We ran r²SCAN-D4/SMD//B3LYP-D4 on Si-Si scission by HF2⁻(aq) (Si model cluster: Si(SiH3)2(OH)-SiH3) (4 further explicit waters, etchant at 1 mol/L, associative path) (remark: this method missed its lab check) and found that its reactant-complex free energy at 25 °C, referenced to the free reactants is 14.0 kJ/mol, its free energy of activation from the separated reactants to the first transition state at 25 °C (Si–F bond formation with 2 hydrogen transfers) is 48.4 kJ/mol, its relative Gibbs energy of intermediate 1 (adduct, 25 °C, separated reactants = 0) is 44.5 kJ/mol, its G_rel of intermediate 2 after bond scission and attachment of a new group to the center (25 °C, reference: separated reactants) is 68.4 kJ/mol, its relative free energy of TS3 (2 H transfers, 25 °C, isolated reactants = 0) is 66.6 kJ/mol and its G_rel of the product complex (25 °C, reference: infinitely separated reactants) is -74.9 kJ/mol.
When the first intermediate in the aqueous cleavage of the Si-O bond of Si(OH)F2-OH by HF2⁻ (3 further explicit waters, etchant at 1 mol/L, associative path; at this point: adduct) is calculated with ωB97M-V/SMD//B3LYP-D4, the Si–O(leaving group) Wiberg bond index is 0.67, the IAO atomic charge at the Si centre is 2.00 e and the charge of the departing O atom in the intrinsic atomic orbital basis is -0.89 e.
We ran HSE06 on copper incorporated on the cadmium sublattice (Cu_Cd) in zinc-blende cadmium(II) sulfide (with the pure elements as reservoirs) (remark: not checked against measurements) and found that its midgap formation energy is 1.73 eV, its energetically most favorable charge state, Fermi level halfway between VBM and CBM is -1 e, its defect formation energy ΔHD,q (q = 0, EF = EV) is 1.78 eV and its defect formation energy ΔHD,q (q = -1, EF = EV) is 2.78 eV.
We ran CCSD(T)//PBE0-D3(BJ) on the gas-phase reaction AlCpMe2 → AlCpMe + Me (remark: not checked against measurements) and found that its bond dissociation enthalpy, ΔH_298 is 321.1 kJ/mol.